- orthorhombic ordered Mg0.5Hg0.5Se [Pmn2_1, no. 31]: r2SCAN+rVV10 rms atomic displacement of magnesium per Cartesian direction at 298 K 0.136 angstrom, rms atomic displacement of mercury per Cartesian direction at 298 K 0.199 angstrom, rms atomic displacement of selenium per Cartesian direction at 298 K 0.139 angstrom
- monoclinic La2FeN3 [C2/c, no. 15]: r2SCAN + SOC Fe orbital moment for magnetization along the b axis 0.025 Bohr magnetons, orbital moment μ_L of Fe with magnetisation parallel to [1 0 −2] 0.020 Bohr magnetons
- orthorhombic Sc2MnFe2 [Pmmn, no. 59]: r2SCAN + SOC Mn orbital moment for magnetization along the b axis 0.012 Bohr magnetons, Fe orbital moment for magnetization along the b axis 0.047 Bohr magnetons, m_orb(Sc) for M ∥ c -0.004 Bohr magnetons, m_orb(Mn) for M ∥ c 0.003 Bohr magnetons, m_orb(Fe) for M ∥ c 0.048 Bohr magnetons
- tetragonal AgAlSe2 [P-4m2, no. 115]: r2SCAN and r2SCAN+rVV10 (remark: signs depend on the cell's orientation) linear EO (Pockels) coefficient r13 0.42 pm/V
- NiSi on GaN(0001): r²SCAN interfacial energy 1.67 J m⁻²
- fluorapatite (Ca5(PO4)3F), absolute temperature 300 K: r²SCAN median mean free path of heat-carrying phonons 6.1 nm, κ-weighted median phonon relaxation time 1.6 ps
- rhombohedral CaPtAl2 [R3m, no. 160]: r²SCAN electric field gradient V_zz at Pt 26.6 ×10²¹ V/m², EFG asymmetry parameter η at the Pt site 0.00
- rhombohedral LaAlO3, N(O)-H(i) complex: HSE06 (remark: shallow levels aren't counted) most positive stable charge state 5 e, q_min (most negative stable charge) -2 e
- monoclinic CuIrS2 [C2/m, no. 12], 193Ir Mössbauer spectroscopy: r²SCAN QS(Ir) 1.63 mm/s, electric field gradient V_zz at Ir 10.1 ×10²¹ V/m², EFG asymmetry parameter η at the Ir site 0.53
- P42/n Ag4SiO4(111) on I23 Bi12GeO20(110): r2SCAN+rVV10 with HSE06 band edges conduction band lineup (Ag4SiO4 measured from Bi12GeO20) -0.62 eV
- cubic ZrIr3(100) covered by tetragonal NbAs(001): r2SCAN+rVV10 (remark: the work of separation and contact potential missed their lab checks) work of separation 3.53 J m⁻², contact potential difference Φ(NbAs) − Φ(ZrIr3) -0.68 eV
- YbPt [Pnma]: r²SCAN electric field gradient V_zz at Pt 14.5 ×10²¹ V/m², EFG asymmetry parameter η at the Pt site 0.42
- rhombohedral CaBiO3 [R3, no. 146]: r²SCAN polaron mass for holes 9.2 m0
- amorphous AlSiO (atomic ratio Al:Si:O = 25:12.5:62.5), point defect Cr(Si): HSE06 (remark: this method failed its lab check; a learned potential made the glass; HSE06 spreads holes too much in silica; the carrier often lies away from the defect) standard deviation of the (+2/+1) charge transition level above the VBM across sites 0.40 eV
- monoclinic Cs3AuHCl [P2_1/m, no. 11], 197Au Mössbauer spectroscopy: r2SCAN+rVV10 QS(Au) 0.08 mm/s, electric field gradient V_zz at Au 0.65 ×10²¹ V/m², EFG asymmetry parameter η at the Au site 0.89
- WFe5 [P4/mmm]: r2SCAN + SOC magnetocrystalline anisotropy K -2.73 MJ/m³, MCA energy -0.25 meV per magnetic atom
- tetragonal Sr2ZnN2 [I4/mmm, no. 139], point defect Eu(Sr), in the growth regime where the defect forms most readily: r2SCAN with HSE06 band edges (remark: further charges may be stable) midgap formation energy 0.03 eV
- C18H14O2S2 [P-1]: r2SCAN+rVV10 shifted to the HSE06 gap real part of the complex refractive index at 589 nm 1.42
- orthorhombic BaPb2Te3 [Immm, no. 71]: r2SCAN+rVV10 shifted to the HSE06 gap absorption coefficient at 589 nm from direct transitions 12 per μm, photovoltaic efficiency limit of a 0.5 μm film from direct optical transitions 21.4 %
- tetragonal TaPt9In2 [P4/mmm, no. 123], neutral point defect V(In), under indium-rich conditions: r²SCAN (remark: ends as Ta on In's site beside a vacancy of Ta) E_form 2.25 eV
- trigonal Hg3ZrO2F6 [P-3m1, no. 164]: r2SCAN+rVV10 electric field gradient V_zz at Hg -50.1 ×10²¹ V/m², EFG asymmetry parameter η at the Hg site 0.06, absolute value of eQV_zz/h at the mercury nucleus 469 MHz, maximum mercury nuclear quadrupole resonance (NQR) frequency 234 MHz, EFG asymmetry parameter η at the Zr site 0.00
- Ca3PbH2 [Cmcm]: r2SCAN + SOC (remark: The undoped crystal's own electrons and holes change the coefficient by 10 μV/K or more up to 10¹⁸ per cm³ at 300 K, up to 10¹⁹ at 600 K and up to 10¹⁹ at 900 K, and the second set's often at heavier doping and lower temperature too. Those values hang on the gap, and on giving electrons and holes the same relaxation time. r2SCAN usually makes a gap too narrow. HSE06 gives these bands a gap of 0.26 eV) undoped c-axis Seebeck coefficient at room temperature -282 μV/K, undoped c-axis Seebeck coefficient at 600 K -211 μV/K, undoped c-axis Seebeck coefficient at 900 K -184 μV/K
- rhombohedral Bi2Ge3Te6 [R-3m, no. 166]: r2SCAN + SOC (remark: The undoped crystal's own electrons and holes change the coefficient by 10 μV/K or more up to 10¹⁸ per cm³ at 300 K, up to 10²⁰ at 600 K and up to 10²⁰ at 900 K, and the second set's often at heavier doping and lower temperature too. Those values hang on the gap, and on giving electrons and holes the same relaxation time. r2SCAN usually makes a gap too narrow. HSE06 gives these bands a gap of 0.19 eV) Seebeck coefficient α at 600 K without doping 145 μV/K, Seebeck coefficient α at 900 K without doping 107 μV/K
- rhombohedral ScNb3(PO4)6 [R3, no. 146], absolute temperature 300 K: r²SCAN upper cut-off frequency enclosing 90% of the integrated spectral thermal conductivity κ(ω) for 100 nm grains 272 cm^-1
- tetragonal BaCdSbF [P4/nmm, no. 129]: HSE06 + SOC thermopower of the undoped material at room temperature assuming DOS-proportional scattering -886 μV/K
- orthorhombic Au2GaSn [Pmmn, no. 59]: r²SCAN electric field gradient V_zz at Au -13.2 ×10²¹ V/m², EFG asymmetry parameter η at the Au site 0.08, absolute value of eQV_zz/h at the gold nucleus 174 MHz, maximum gold nuclear quadrupole resonance (NQR) frequency 87.3 MHz
- chalcopyrite MgGeP2(101)/chalcopyrite MgGeAs2(101) heterostructure, lattice match 2: r2SCAN+rVV10 with HSE06 band edges (remark: this method missed its lab check) valence band lineup (MgGeP2 measured from MgGeAs2) -0.59 eV, conduction band lineup (MgGeP2 measured from MgGeAs2) -0.02 eV
- monoclinic HgPdP2O7 [C2/c, no. 15], absolute temperature 300 K: r²SCAN 100 × τ_4ph⁻¹/τ_total⁻¹ for heat-carrying modes 22, off-diagonal contribution to lattice thermal conductivity in percent 16
- tetragonal NiIrSn4 [P4/mmm, no. 123]: r²SCAN absolute value of eQV_zz/h at the iridium nucleus 93.2 MHz, maximum iridium nuclear quadrupole resonance (NQR) frequency 46.6 MHz
- tetragonal Fe3CoPd12 [P4/mmm, no. 123]: r²SCAN electric field gradient V_zz at Co -4.61 ×10²¹ V/m², EFG asymmetry parameter η at the Co site 0.00, absolute value of eQV_zz/h at the cobalt nucleus 46.8 MHz, maximum cobalt nuclear quadrupole resonance (NQR) frequency 10.0 MHz
- orthorhombic Mn5Rh [Cmmm, no. 65]: r2SCAN + SOC magnetocrystalline anisotropy K 0.29 MJ/m³, MCA energy 0.031 meV per magnetic atom, magnetocrystalline anisotropy field μ₀H_A 1.6 T, magnetic hardness parameter κ 1.35, theoretical limit of the magnetic energy product (BH)_max 40 kJ/m³
- Ca3Ga2 [P4/mbm]: r²SCAN product of resistivity and electron mean free path along the least favourable axis 32.2 ×10⁻¹⁶ Ω m², degree of transport spin polarisation 3 %